Computed values

compound  symmetry  theory  bulk elastic modulus [GPa]  measured
Co1 Ge1 Mo1  F-43m, #216  DFT-r2SCAN  205  -
Ca1 N2 Ta1  Fd-3m, #227  DFT-r2SCAN  218  -
Mn1 Sb1 Zn1  P2_1/m, #11  DFT-r2SCAN  59  -
Al1 As1 Te1 Zn1  P-42_1m, #113  DFT-r2SCAN  61  -
In1 La1 S4 Sr1  Pmc2_1, #26  r2SCAN+rVV10  64  -
C2 Nb1 V1  R-3m, #166  DFT-r2SCAN  283  -
Li1 Mn5 N6  C2/m, #12  DFT-r2SCAN  207  -
La1 O12 Y7  C2/c, #15  DFT-r2SCAN  145  -
F1 La15 O15 S8 Se4 Tc1  Pm, #6  DFT-r2SCAN  80  -
h-ScRuSi  -  DFT-PBEsol  172  -
scheelite HfGeO4  -  DFT-r2SCAN  238  bulk modulus = 242 GPa
La2 O6 W1  Ccce, #68  DFT-r2SCAN  105  -
LiTiAl6  P4/mmm  DFT-r2SCAN  92  -
M-GdTaO4  -  DFT-r2SCAN  158  -
Ca2 Mn1 Mo7 Na1 O32 Sr5  P-4, #81  r2SCAN+rVV10  73  -
Ga2 Pd1 S4  P2/c, #13  DFT-r2SCAN  30  -